Calculated properties

With PBEsol with a finer k-mesh on r²SCAN+rVV10 geometries, we obtain for a ferroelectric Pca2_1 Hf₀.₅Zr₀.₅O₂(001) film sandwiched between Ta-terminated TaN(111) electrodes under short-circuit conditions (8 cation planes thick, ordered alloy, rock-salt TaN strained to fit the film, abrupt single-domain model, polarization counted from cubic fluorite, with 1/2 O added for each outermost cation at its top interface, at the top electrode) (remark: the same calculation in r2SCAN+rVV10 missed its lab check; an electrode reconstructed; includes any change in the interface's bonding) a change in the electron barrier on polarization switching (pointing away from the electrode minus toward it) of -0.39 eV.
Calculations on an O atom (bonded to 1 In and 2 Ga; 2.62 Å from the defect) at an O vacancy (charge 0; the missing O was bonded to 3 Ga; nearest metals Ga at 1.6 Å, Ga at 2.0 Å, Ga at 2.1 Å, In at 3.3 Å and Ga at 3.4 Å) in amorphous indium gallium oxide with an atomic In:Ga ratio of 1:2 with r²SCAN (remark: not checked against measurements; a learned potential made the glass; includes a lasting rearrangement of the glass; with the core hole its sign may differ) yield an initial-state O 1s binding-energy shift (relative to its element's mean in the defect-free film) of -0.03 eV and an initial-state O 1s binding-energy shift (relative to the same atom without the defect) of -0.05 eV.
Calculations on interstitial F in Mo1 P1 [No. 187] (energetically preferred site, F with 3 Mo and 6 P neighbors, referenced to F₂ gas) with r²SCAN (remark: not checked against measurements) yield a solution energy (without zero-point energy) of 0.58 eV and a solution energy (with zero-point energy) of 0.63 eV.
Calculations on the band of the torsion of CH3 bonded to N (mixed with the skeletal bend at Hf bonded to three N and O; 2 modes per cell) at the reacting site after the step O-H* + Hf(NMe2)4 → O-Hf(NMe2)3* + HNMe2 on Si₀.₅Ge₀.₅(100) bearing OH at the Si end and H at the Ge end of each dimer, zigzagging along the dimer row (cell area 1.2 nm²) with PBEsol (remark: one random arrangement of the alloy; the product may have lower forms) yield a harmonic wavenumber (intensity-weighted mean) of 261 cm-1.
With harmonic free energies on rev-vdW-DF2, we obtain for N adlayer on the Ir(100) surface (surface cell area 1.19 nm²) (remark: rough, and ignores reactions) an equilibrium coverage (200 °C, under 10 Pa of N2) of 0.0 per nm², an equilibrium coverage (300 °C, under 10 Pa of N2) of 0.0 per nm² and an equilibrium coverage (400 °C, under 10 Pa of N2) of 0.0 per nm².
Calculations on 2H-MoSe₂ (P63/mmc) doped on the Se site to S/(S + Se) = 6.25% (2.0×10²¹ cm⁻³) (layered bulk, periodic dopants (q = 0), undoped r2SCAN+rVV10 cell, w/o SOC) with r²SCAN on r²SCAN+rVV10 geometries (remark: not checked against measurements) yield a shift of the valence band edge on doping (aligned at the host's cores) of 0.014 eV, a spectral weight kept by the valence band edge of 99 %, a share of the valence band edge on S of 2.4 %, a shift of the conduction band edge on doping (aligned at the host's cores) of 0.013 eV, a spectral weight kept by the conduction band edge of 95 % and a share of the conduction band edge on S of 1.1 %.
Calculations on Si at the Σ9 symmetric tilt grain boundary with [1-10] tilt axis and (114) habit plane in fcc Cu (solute on the Cu site 2.1 Å away from the interface plane, boundary area of 1.08 nm² per solute atom) with r²SCAN (remark: this method missed its lab check) yield a segregation energy from a substitutional site in bulk Cu (negative if bound) of -0.03 eV.
Calculations on an isolated Ti adatom on Ru(0001) under 1.5% biaxial compressive strain with r²SCAN+rVV10 (remark: not checked against measurements) yield a hopping diffusion barrier in the easiest direction of 0.389 eV.
With HSE06 on r²SCAN+rVV10 geometries, we obtain for wurtzite Al0.75Sc0.25N with Si on 8.33% of the cation sites and C on 8.33% of the anion sites (stress-free, one quasi-random Al32Sc12Si4C4N44 cell, uniform polarization reversal through the layered hexagonal structure) a computed band gap (at the transition state) of 2.6 eV.
With LAK on r²SCAN geometries, we obtain for an O atom (of a hydroxyl; neighbours Ga at 1.89 Å (which has 4 O), Ga at 2.00 Å (4 O); H at 1.035 Å; 1.03 Å from the defect) at an O vacancy holding two H (charge +2; as one H on metal and a hydroxyl; the missing O was bonded to 3 Ga; nearest metals Ga at 1.8 Å, Ga at 1.8 Å, Ga at 2.3 Å, Ga at 2.9 Å and Ga at 3.3 Å) in Ga₂O₃ in the amorphous phase (remark: such values missed their lab check; a learned potential made the glass) a quadrupole coupling C_Q of ¹⁷O of 5.31 MHz and a field-gradient asymmetry η of 0.31.
Calculations on the gas-phase DEA channel Fe(CO)₃(PH₃) + e⁻ → Fe(CO)₃⁻ + PH₃ with CCSD(T)//ωB97X-D3(BJ) (remark: not checked against measurements; some of this molecule's thresholds have a large triples correction; a ground state's spin is unsure; spin-contaminated) yield a thermochemical threshold energy at 0 K of -0.37 eV.
Calculations on the Si–H bond of the SiGe model cluster Si(GeH₃)₃–H oxidized by aqueous H₂O₂ in the presence of HCl (3 more explicit waters, c(etchant) = 1 mol/L, etchant preassembled, oxidation in one step) with r²SCAN-D4/SMD//B3LYP-D4 (remark: this method missed its lab check) yield a Gibbs energy barrier at 25 °C (largest rise from the reactants or any minimum reached first) of 83.6 kJ/mol and a log10 of the Eyring rate per bond in s⁻¹ (25 °C, 1 mol/L of preassociated etchant) of -1.9.
Calculations on gaseous SiCl3(OMe) (name: trichloro(methoxy)silane) with binary-encounter-Bethe (BEB) theory on G0W0 levels//ωB97X-D3(BJ) (remark: not checked against measurements) yield a total electron-impact ionization cross section at 12 eV of 0.0221 Å², a total electron-impact ionization cross section at 15 eV of 1.60 Å², a total electron-impact ionization cross section at 20 eV of 5.47 Å², a total electron-impact ionization cross section at 30 eV of 11.1 Å², a total electron-impact ionization cross section at 50 eV of 15.8 Å² and a total electron-impact ionization cross section at 70 eV of 16.8 Å².
With harmonic transition-state theory on r²SCAN+rVV10//rev-vdW-DF2, we obtain for H₂* → 2 H* on N(CH₃)₂-precovered Mo(110) (4.5 N(CH₃)₂/nm²) (surface cell area 1.12 nm²) (remark: the same calculation in rev-vdW-DF2 missed its lab check on clean surfaces' barriers; the layer rearranges into a higher form than its reference, and a lower one may exist; any barrier to entering the layer is left out; no saddle, as the path falls straight to the products) a log10 of the reaction probability per collision from the gas (300 °C, if the layer doesn't block it) of -0.2.
Calculations on a Ca substitutional on Mg in MgAl₂O₄ spinel with r²SCAN with HSE06 band edges yield a highest stable charge of 1 e and a lowest stable charge of 0.00 e.
With HSE06, we obtain for Ti on Mg's site next to a vacancy of Mg in MgO [Fm-3m] (charge -1, spin 1/2, about Cs symmetry, nucleus: O with 1 Ti at 1.95 Å and 4 Mg at 2.01 to 2.15 Å, 1.95 Å from the atom with the most spin) a net p spin on the atom (in its PAW sphere) of -0.009 electrons.
Calculations on aluminum on a hafnium site at a coherent twin boundary on (111) passing through the cation plane in Hf1 N1 [No. 225] with r²SCAN yield a Bader charge of Al (on the site nearest the fault plane) of 2.36 e, a distance from Al to its nearest atom (on the site nearest the fault plane) of 2.242 Å, a Bader charge of Al (far from the fault) of 2.52 e, a distance from Al to its nearest atom (far from the fault) of 2.112 Å and a relaxation volume (far from the fault) of -5.2 Å³.
With ωB97X-D3(BJ), we obtain for the gas-phase silylation BBr3 + SiH2Cl2 → BBr2SiHCl2 + HBr a reaction entropy at 298 K and 1 bar of 4.2 J/(mol K) and a zero-point contribution to the reaction enthalpy of -5.7 kJ/mol.
Calculations on an O atom (neighbours Ga at 1.87 Å (which has 4 O), Zn at 2.19 Å (4 O), In at 2.31 Å (5 O), In at 2.35 Å (5 O); 2.79 Å from the defect) at an O vacancy (charge +2; the missing O was bonded to 3 In and 1 Zn; nearest metals In at 2.4 Å, In at 2.4 Å, In at 2.4 Å, Zn at 2.9 Å and In at 3.2 Å) in amorphous In-Ga-Zn-O (In:Ga:Zn = 3:1:2) with r²SCAN with a full core hole (remark: such values missed their lab check; a learned potential made the glass) yield a shift of the onset of the O K-edge absorption (relative to the same atom without the defect) of -0.27 eV and a shift of the centroid of the O K-edge absorption (relative to the same atom without the defect) of -0.28 eV.
Calculations on N_O-H complex near the a-Al₂O₃/a-InGa₃Zn₂O₈ interface (z = 0.2 Å into amorphous InGa₃Zn₂O₈, with z = 0 at interface 1) with TASK (remark: one site in one model; a metastable level in HSE06; the passivant doesn't stay bonded at the defect; a nearby site is lower; a lower state of another sort isn't counted; includes a wider rearrangement of the stack; its depth differs with its charge; the same calculation in HSE06 missed its lab check) yield a transition level above valence band of amorphous InGa3Zn2O8 (+3/+2) of 1.34 eV.
Calculations on the gas-phase oxidative addition Ru(CH3)Cp(CO) + H2O → RuH(CH3)Cp(OH)(CO) with ωB97M-V//ωB97X-D3(BJ) (remark: this method missed its lab check on activation energies) yield an activation enthalpy at 298 K (from separated reactants, singlet path) of 45.1 kJ/mol.
With r²SCAN, we obtain for an O atom (bonded to 3 In and 1 Ga; 3.91 Å from the defect) at interstitial H (charge +1; as a hydroxyl; nearest metals In at 2.6 Å, Ga at 2.6 Å, Ga at 2.7 Å, In at 2.9 Å and In at 2.9 Å) in amorphous indium gallium oxide with an atomic In:Ga ratio of 3:1 (remark: not checked against measurements; a learned potential made the glass; without the cell's charged background, about 0.2 eV higher per unit of positive charge; with the core hole its sign may differ) an initial-state O 1s binding-energy shift (relative to its element's mean in the defect-free film) of -0.14 eV and an initial-state O 1s binding-energy shift (relative to the same atom without the defect) of 0.11 eV.
With r²SCAN, we obtain for interstitial Li in Al3 As4 In1 [No. 215] (alloy with an ordered atomic arrangement) a Bader charge of the Li atom (defect charge +1) of 0.87 e.
Calculations on an As vacancy decorated with 2 H near the interface of Al₂O₃ on an Ga-terminated GaAs(001) substrate (depth 1.7 Å in GaAs from interface 1, upper cation-terminated GaAs(001)/Al₂O₃ interface) with HSE06 (remark: one site in one model; the defect moves or rebonds away from this site; includes a wider rearrangement of the stack; the passivant doesn't stay bonded at the defect; its depth differs with its charge; not checked against measurements) yield a binding energy (positive if bound) relative to 2 free H atoms (charge +3 before and after) of 4.78 eV and a binding energy (positive if bound) relative to 2 free H atoms (charge +2 before and after) of 3.83 eV.